At the LDA level, GaB₅P₆ [P3m1, No. 156] shows a density of states within about 0.4 eV of the Fermi energy of 0.094 states/eV per atom.

At the BEEF-vdW level, SrCaPd₂CuGe₃ [P1, No. 1] (+2% axial strain in the [001] direction) shows a density of states within about 0.4 eV of the Fermi energy of 0.565 states/eV per atom.

According to r²SCAN+D4, Sb3Ga3N5As [P3m1] has a density of states within about 0.4 eV of the Fermi energy of 0.214 states/eV per atom.

At the PBEsol level, MgMn₂Al₅ [I4/mmm, No. 139] shows a density of states within about 0.4 eV of the Fermi energy of 0.566 states/eV per atom, a largest local magnetic moment (spin contribution) of 2.094 μB, a MAE per atom (> 0 for easy axis) of 0.053 meV per atom, a MAE per unit volume (positive for easy-axis anisotropy) of 0.562 MJ/m³ and an orbital magnetic moment of the most magnetic element of 0.020 μB.